Simulation summary

## anti-K2NiF4-type Ca₄As₂O
r2SCAN+rVV10 results
theoretical VBM–CBM gap: 1.5 eV

## cubic LiBeSb [F4̄3m, cubic], H at an interstitial site (Hᵢ)
the study of a defect (r2SCAN, against HSE06's band edges) results
mid-gap defect formation energy in the most favourable chemical-potential limit: 1.60 eV

## orthorhombic Cu₂Cd₂Zn₅GeS₁₀ [Pmm2, orthorhombic]
r2SCAN+rVV10 results
rigidity modulus: 29 GPa
elastic modulus: 78 GPa

## monoclinic Ge₂NbOF₇ [Pc, monoclinic]
HSE results
theoretical VBM–CBM gap: 4.5 eV

## monoclinic NiIrP₆ [C2/m, monoclinic], (001) face
r²SCAN results
surface energy: 1.1 J/m^2

## TlIn2Ga2O6(AsO4) [R-3]
r2SCAN+rVV10 results
formation energy per atom: -1.6 eV atom⁻¹

## rock-salt MnN [Fm3̄m, cubic]
r²SCAN results
magnetic moment per atom: 0.0 μB/atom

## trigonal Ce₂ZrO₆ [P3̄m1, trigonal]
r²SCAN results
magnetic moment per atom: 0.0 μB/atom

## rhombohedral Ag₂FeCrSe₄ [R3m, rhombohedral]
r²SCAN results
largest atom-resolved magnetic moment: 3.63 μB
saturation magnetisation μ_0M_s: 0.20 T
magnitude of the spin polarisation of the Fermi-level density of states: 3 %
magnetic energy difference ΔE = E_other − E_FM (lowest-energy other order): -46 meV per magnetic atom

## orthorhombic Na₄ZnWN₄ [I222, orthorhombic]
HSE results
theoretical VBM–CBM gap: 2.8 eV

## Fe2Au [I4/mmm], (001) surface
r²SCAN results
r²SCAN ΔE_ads(F): 0.47 eV

## orthorhombic Li₃I₂Br [Cmc2₁, orthorhombic]
HSEsol results
average volume per atom: 29 Å³ per atom

## Al6GeTcSi16O42(O2)3 [P1]
r2SCAN+rVV10 results
ρ_calc: 2.98 g cm⁻³
decomposition energy (negative if stable): 103 meV atom⁻¹
atomisation energy per atom: 6.24 eV atom⁻¹

## cubic Gd₃AlO [Pm3̄m, cubic]
r²SCAN results
rigidity modulus: 50 GPa
elastic modulus: 126 GPa

## rhombohedral Ir₂Mo₃O₁₂ [R3̄c, rhombohedral]
HSE results
formation energy per atom: -1.6 eV atom⁻¹

## orthorhombic ordered In₀.₅Al₀.₅N [Pna2₁, orthorhombic]
HSE results
magnetic moment per atom: 0.0 μB/atom

## BaSrZr2Nb2Ge2O2 [P4/nmm]
r²SCAN results
bulk modulus K: 113 GPa

## tetragonal SrRuSi [P4/nmm, tetragonal]
GGA-PBEsol results
average volume per atom: 23 Å³ per atom

## tetragonal ThTe₄ [I422, tetragonal], (211) face
r2SCAN+rVV10 results
remark: perhaps lowered by a distortion
surface energy: 0.4 J/m^2

## monoclinic Sn₂GeO₆ [P2₁/c, monoclinic]
HSE results
theoretical E_g (direct): 3.27 eV
theoretical energy gap including spin-orbit interaction: 3.27 eV

## hexagonal Sb₂Te
r2SCAN+rVV10 results
ρ_calc: 6.46 g cm⁻³
atomisation energy per atom: 2.77 eV atom⁻¹
total DOS at the Fermi energy: 0.05 per eV per atom

## tetragonal WSiO₅ [P4/n, tetragonal]
r²SCAN results
rigidity modulus: 55 GPa
elastic modulus: 120 GPa

## rhombohedral CaSnF₆ [R3̄, rhombohedral], (011̄2) face, against: CdTe
HSE06, as a correction to r2SCAN+rVV10 results
IP_HSE06: 11.83 eV
electron affinity (EA) from the HSE06 hybrid functional: 3.95 eV

## hexagonal HfFeSi [P6̄2m, hexagonal]
r²SCAN results
ρ_calc: 9.84 g cm⁻³
decomposition energy (negative if stable): 16 meV atom⁻¹
atomisation energy per atom: 5.93 eV atom⁻¹
total DOS at the Fermi energy: 0.36 per eV per atom